With r2SCAN meta-GGA, we obtain for Pd2ZrAl (space group P63/mmc) a Pd 4d orbital occupancy per atom of 9.2, a Pd 4d-band center vs. E$_{F}$ (occupied states) of -3.82 eV, a Zr 4d orbital occupancy per atom of 2.8, a Zr 4d-band center vs. E$_{F}$ (occupied states) of -2.39 eV, an Al 3p orbital occupancy per atom of 2.3 and an Al 3p-band center vs. E$_{F}$ (occupied states) of -2.92 eV.
With r2SCAN meta-GGA, we obtain for monoclinic Ca$_{3}$O$_{6}$Sb (space group C2/m, no. 12) a mean Bader effective charge Q$_{B}$ of Ca of 1.60 e, a mean Bader effective charge Q$_{B}$ of Sb of 3.06 e and a mean Bader effective charge Q$_{B}$ of O of -1.31 e.
Calculations on tetragonal Ra$_{2}$YCr$_{3}$O$_{8}$ (radium yttrium chromium oxide) (space group P4/mmm, no. 123) with r2SCAN+U yield a daylight transmittance of a 10 nm film of 79 %, a bandwidth of hyperbolic dispersion of 0.16 eV and an average interband contribution to Im(ε) in the 800–2500 nm range of 0.59.
Calculations on YGaSi (space group P63/mmc) with r2SCAN meta-GGA yield a Si 3p orbital occupancy per atom of 2.9 and a Si 3p-band center vs. E$_{F}$ (occupied states) of -4.06 eV.
With r2SCAN meta-GGA, we obtain for LaScS2 (space group R-3m) an average volume of lanthanum atoms by Bader partitioning of 22.6 Å³, an average volume of scandium atoms by Bader partitioning of 10.9 Å³ and an average volume of sulfur atoms by Bader partitioning of 25.8 Å³.
With r2SCAN+U, we obtain for RbFeIrO6 (space group C2) a m*$_{DOS}$ (electrons) of 4.9 m_0, a CB effective density of states at 300 K of 2.7e+20 cm⁻³, a ΔE to next CB (same spin) of 0.04 eV, an E$_{CBM}$(opposite spin) − E$_{CBM}$ of 0.06 eV, a m$_{h}$ of 4.2 m_0 and a DOS effective mass m*$_{DOS}$ (holes) of 2.9 m_0.
With r2SCAN meta-GGA, we obtain for tetragonal Ta-Mo-Ni compound Ta$_{5}$Mo$_{4}$Ni (space group P4/mmm, no. 123) a bulk elastic modulus of 233 GPa.
Calculations on triclinic cobalt pyroarsenate (space group P$\bar{1}$, no. 2) with r2SCAN+U yield a distance between the nearest arsenic and oxygen atoms of 1.63 angstrom and a distance between the nearest cobalt and oxygen atoms of 1.99 angstrom.
With r2SCAN meta-GGA, we obtain for gamma-gallium (space group Cmcm, no. 63) an average volume of gallium atoms by Bader partitioning of 18.3 Å³.
Calculations on Ba2TaO5 (space group Pnma) with r2SCAN meta-GGA yield a VBM offset between the two spin channels of 0.14 eV and an energy separation between the spin-up and spin-down conduction band minima of 3.99 eV.
Calculations on cubic TiV$_{2}$O$_{4}$ (titanium vanadium oxide) (space group Fd$\bar{3}$m, no. 227) with r2SCAN+U yield a cell volume per atom of 11.1 A^3/atom.
Calculations on trigonal Rb$_{3}$HgPd$_{2}$F$_{9}$ (rubidium mercury palladium fluoride) (space group P$\bar{3}$m1, no. 164) with HSE06 hybrid DFT yield a calculated min. direct gap of 3.25 eV.
With r2SCAN meta-GGA, we obtain for tetragonal calcium molybdate (space group I4$_{1}$/amd, no. 141) a band-gap shift per unit pressure of -0.6 meV/GPa, a calculated slope of E$_{g}$ versus the natural logarithm of volume of 0.05 eV, a calculated hydrostatic deformation potential of the lowest direct gap (dE/d ln V) of 0.05 eV and an incompressibility K of 79.7 GPa. As measured, CaMoO4 (I41/a) has a bulk modulus of 80 GPa.
Calculations on monoclinic CmPN$_{2}$ (space group C2/c, no. 15) with r2SCAN meta-GGA yield an E$_{form}$ of -1.06 eV per atom.
Calculations on YAu3 (space group Pm-3n) with r2SCAN meta-GGA yield an Y 4d orbital occupancy per atom of 2.3, an Y 4d-band center vs. E$_{F}$ (occupied states) of -3.33 eV, an Au 5d orbital occupancy per atom of 9.6 and an Au 5d-band center vs. E$_{F}$ (occupied states) of -4.90 eV.
With r2SCAN+rVV10, we obtain for monoclinic Rb$_{2}$AmBr$_{6}$ (rubidium americium bromide) (space group C2/m, no. 12) an average volume of rubidium atoms by Bader partitioning of 29.7 Å³, an average volume of americium atoms by Bader partitioning of 18.8 Å³ and an average volume of bromine atoms by Bader partitioning of 38.6 Å³.